Calculated properties

geikielite (magnesium titanium trioxide) (#148), magnesium-site iridium, substitution level 1/8 | PET-OMat-S+D3(BJ) (machine-learned potential) | ΔE$_{sub}$ 6.52 eV
Ta-Cu-Ga compound Ta$_{4}$CuGa (#124), tantalum-site tungsten, substitution level 1/16 | GAM | ΔE$_{sub}$ 0.62 eV